We ran PBEsol on rescaled r2SCAN geometries on a free-standing 2.9 nm thick (110) film of Mo in Im-3m (13 atomic layers, with 7.1 H atoms/nm² adsorbed in an ordered layer on the top face) and found that its DOS at E_F per conductor atom is 0.683 states/(eV atom).
We ran r2SCAN on interstitial H in amorphous In-Ga-Zn oxide (In:Ga:Zn = 1:1:2) (162-atom sample no. 2, Fermi level at the conduction band minimum, against ½H2) (remark: a learned potential made the glass; the activation energy is too high, to judge by measurements) and found that its formation plus migration energy for long-range diffusion, from the lowest-energy site, charge state +1 is 0.03 eV.
We ran LDA + Kubo-Greenwood on PBEsol geometries on Cl randomly substituted for C in WC in #187 (12% of C sites, equivalent to 5.9 per 100 total lattice sites, no thermal vibrations, isotropic average) (remark: not checked against measurements; over 15% unsure, as the sampled cells differ) and found that its residual electrical resistivity is 94.5 μΩ-cm and its specific residual resistivity of the defects ρ_0/c is 16 μΩ cm per % of sites.
When the CsCl-type NiAl Σ9 (221)[1-10] symmetric tilt grain boundary with interstitial F (1.35 solute atoms/nm²) is calculated with LAK + Landauer transport (remark: the same calculation in r2SCAN missed its lab check on pure metals' clean boundaries; a lower structure may exist; may not be converged), the RA_doped − RA_clean is 0.12 fΩ m², the resistance-area product is 1.30 fΩ m², the mean probability of electron backscattering at the interface is 57.9 % and the Landauer conductance per unit area is 0.4453 ×10¹⁵ S/m².
When bis(dimethylamino)dimethylsilane adsorbed on amorphous SiO2 with 4.1 OH/nm² (1.45 nm² slab cell, gas phase at 10 Pa) is calculated with transition-state theory on HSE06-D3(BJ)//r2SCAN+rVV10 (remark: not checked against measurements; one patch of a glass that a learned potential made; the slab has a lower form), the log10 of the equilibrium site occupancy (fraction of sites) by the intact molecule at 250 °C, neglecting reactions is -4.3.
We ran RPBE//r2SCAN+rVV10 on the reaction GaCl3(g) + H* → GaCl2* + HCl(g) (exchange with a surface group; the two bonds swap partners) at a surface Ge atom next to Ge on hydrogen-passivated silicon (001) surface with 2×1 periodicity (surface cell area 2.36 nm²) (remark: not checked against measurements) and found that its adsorption energy before reaction (negative if bound) is 0.08 eV, its E(separated products) − E(separated reactants) is 0.26 eV, its ΔE_rxn from the separated reactants to the adsorbed products, prior to desorption is 0.43 eV and its E_des of the gaseous product is -0.17 eV.
When gaseous ReBr2 (name: rhenium dibromide) is calculated with binary-encounter-Bethe (BEB) theory on Hartree-Fock orbitals with an ωB97M-V threshold (remark: not checked against measurements; Hartree-Fock's electronic state may differ from DFT's), the total electron-impact ionization cross section Q_ion(70 eV) is 12.9 Å², the total electron-impact ionization cross section Q_ion(100 eV) is 12.2 Å², the total electron-impact ionization cross section Q_ion(200 eV) is 9.28 Å², the total electron-impact ionization cross section Q_ion(500 eV) is 5.30 Å² and the total electron-impact ionization cross section Q_ion(1000 eV) is 3.18 Å².
We ran ωB97M-V//ωB97X-D3(BJ) on the gas-phase electron-impact dissociative ionization e + MnOCl2 → MnCl2⁺ + O + 2e (remark: not checked against measurements; unsure, as CCSD(T) disagrees) and found that its minimum energy thermochemically required for the reaction at 0 K is 12.90 eV.
When the aqueous oxidation of the Si-H bond of Si(SiH3)(PH2)(OH)-H (a cluster model of silicon with phosphorus) by HO2⁻ (3 further explicit waters, etchant at 1 mol/L, multistep oxidation) is calculated with DLPNO-CCSD(T)/CBS//B3LYP-D4 plus ωB97M-V/SMD solvation (remark: this method missed its lab check), the reactant-complex free energy at 25 °C, referenced to the free reactants is -10.7 kJ mol⁻¹, the G_rel of the 1st TS (forming Si–O bond, 25 °C, zero at separated reactants) is 17.7 kJ mol⁻¹, the G(adduct intermediate) − G(separated reactants) at 25 °C is -4.9 kJ mol⁻¹, the Gibbs free energy change from the separate reactants to transition state 2 (O–H bond formation, Si–H and O–O bond rupture, H transfer) at 25 °C is 35.4 kJ mol⁻¹ and the ΔG_PC relative to isolated reactants (T = 25 °C) is -467.9 kJ mol⁻¹.
When interstitial Cr in beta-Si3N4 in P63/m is calculated with DD-RSH-CAM (remark: a lower state may be missing; less sure for a partly filled d or f shell; this method missed its lab check), the transition level ε(2+/+) measured from the VBM is 2.62 eV, the transition level ε(2+/+) measured down from the CBM is 4.26 eV, the transition level ε(+/-) measured from the VBM is 6.02 eV and the transition level ε(+/-) measured down from the CBM is 0.86 eV.
We ran r2SCAN+rVV10 on the reaction N-H* + SiMe3(NMe2) → N-SiMe3* + HNMe2 (first ligand exchange) on TiN(111), with a full layer of NH in the places of the next N (surface cell area 0.93 nm²) and found that its d_Si-N (new bond, final state) is 1.77 angstrom.
We ran r2SCAN on r2SCAN+rVV10 geometries on a surface Ta atom (bonded to 10 Ta, and to 2 Cl and Al of the adsorbate; 0.2 Å above the adsorbate-free surface's top heavy atom) beside reacted AlCl3 (split into Al (on Ta) and 3 × Cl (on Ta)) on bare Ta(110) (coverage 0.81 per nm²) (remark: other products may be lower) and found that its ground-state QTAIM charge of Ta is 0.38 e and its Ta Bader charge (core-hole state, incl. hole charge) is -0.34 e.
When the reaction 1/2 [RuF5]2(g) + 5/8 Si2H6(g) → Ru(s) + 5/4 SiF4(g) + 15/8 H2(g) is calculated with r2SCAN+rVV10//rev-vdW-DF2 (remark: this method missed its lab check, putting depositions too far uphill), the electronic energy of reaction is -9.96 eV, the reaction free energy at 200 °C with each gas at 1 bar is -11.05 eV, the reaction free energy at 300 °C with each gas at 1 bar is -11.26 eV and the reaction free energy at 400 °C with each gas at 1 bar is -11.47 eV.
When the gas-phase dissociation SbH2(SiMe3) → SbH(SiMe3) + H is calculated with r2SCAN-D4//ωB97X-D3(BJ) (remark: not checked against measurements), the BDE(0 K) is 2.72 eV.
We ran PBEsol on wurtzite AlN with Y on 16.7% of the cation sites ((0001) film at -3% biaxial strain, one quasi-random Al40Y8N48 cell) (remark: not checked against measurements) and found that its a-axis lattice constant is 3.133 angstrom and its c-axis length is 5.201 angstrom.
When an O atom (neighbours Ga at 1.87 Å (which has 4 O), Zn at 1.90 Å (3 O), Zn at 1.99 Å (4 O), In at 2.36 Å (5 O); 2.94 Å from the defect) at an O vacancy (charge +2; the missing O was bonded to 1 Ga and 2 Zn; nearest metals Zn at 2.6 Å, Zn at 2.8 Å, Zn at 2.9 Å, Ga at 2.9 Å and Ga at 3.5 Å) in amorphous InGaZnO4 is calculated with LAK ΔSCF on r2SCAN geometries (remark: not checked against measurements; a learned potential made the glass; without the cell's charged background, about 0.2 eV higher per unit of positive charge), the O 1s core-level binding energy shift relative to the O average in the defect-free film is 0.85 eV.
When a C self-interstitial adjacent to a substitutional P impurity at the C site in 4H-SiC (4H polytype, charge -1, on the C site with 4 Si at 1.88 to 1.90 Å, atom: Si with 3 C at 1.79 to 1.87 Å and 1 P at 2.16 Å, 2.2 Å from the defect) is calculated with PBEsol ΔSCF on r2SCAN geometries (remark: such values missed their lab check; the frozen core may make Si's shifts 10 to 20% too large), the Si 2p core-level shift relative to the same site in the perfect crystal is -0.88 eV and the Si 2p core-level binding energy shift relative to the average over Si sites in the perfect crystal is -0.86 eV.
We ran PBEsol + harmonic transition-state theory on rescaled r2SCAN geometries and vibrations on O migration by the interstitial mechanism in IrSi in Pnma (in the fastest direction, along [010], under 1 bar each of H2O and H2, as if the solution stayed dilute and no compound formed) (remark: not checked against measurements; one hop wasn't confirmed by a DFT saddle, so a barrier may be higher) and found that its log₁₀ of the permeability Φ (atoms m⁻¹ s⁻¹) at 100 °C is -17.1, its log₁₀ of the permeability Φ (atoms m⁻¹ s⁻¹) at 400 °C is -0.7 and its log₁₀ of the permeability Φ (atoms m⁻¹ s⁻¹) at 800 °C is 7.1.
When the Li + In system (two neutral atoms in free space) (lowest state found, head-on (180° c.m. scattering), c.m. energies) is calculated with scalar-relativistic PBE0 (remark: not checked against measurements), the r_min at 1 eV is 1.910 angstrom, the r_min at 3 eV is 1.651 angstrom, the r_min at 10 eV is 1.313 angstrom, the r_min at 30 eV is 1.023 angstrom, the r_min at 100 eV is 0.749 angstrom and the r_min at 300 eV is 0.519 angstrom.
When anatase TiO2 with 1 Hf for Ti in 8 formula units (stress-free) is calculated with LDA (remark: the same calculation in r2SCAN+rVV10 missed its lab check; these methods wrongly put other TiO2 phases below rutile), the energy difference ΔE relative to the rutile structure is -36.8 meV per formula unit.
When the reaction Te(CF3)(g) + e⁻ → Te⁺(g) + CF3(g) + 2e⁻ is calculated with PBE0-D3(BJ)//ωB97X-D3(BJ) (remark: not checked against measurements), the minimum energy thermochemically required for the reaction at 0 K is 11.10 eV.
When an isolated slab with 2 metal-atom layers built from bulk P42/nmc ZrO2 in the (001) orientation ((a, b, c) = (3.6, 3.6, 5.2) Å for indexing, 2:1 F-for-O exchange on both faces, 2 O replaced per face per 26 Å² cell) is calculated with r2SCAN+rVV10 (remark: not checked against measurements), the energy of the parent bulk crystal relative to the bulk monoclinic (P21/c) phase is 60.9 meV per cation.
When Re2P in #62 (crystal structure from r2SCAN, cell edges b, a, c in order of increasing length) is calculated with r2SCAN, the ρ₀λ product along a (constant mean free path approximation) is 16.6 ×10⁻¹⁶ Ω m², the resistivity–mean free path product for transport along b, constant-λ approximation is 12.5 ×10⁻¹⁶ Ω m², the ρ₀λ product along c (constant mean free path approximation) is 11.1 ×10⁻¹⁶ Ω m² and the ρλ product (constant mean free path, from the direction-averaged conductivity) is 13.0 ×10⁻¹⁶ Ω m².
When fcc Cu Σ5 (210)[001] symmetric tilt grain boundary with Si segregant (Cu-site substitution, solute areal density 1.17 nm⁻²) is calculated with r2SCAN, the min. Si-Cu interatomic distance, d_min is 2.24 angstrom, the q_Bader(Si solute) is 0.17 e and the increase in normal expansion over the pure, solute-free grain boundary is 0.02 angstrom.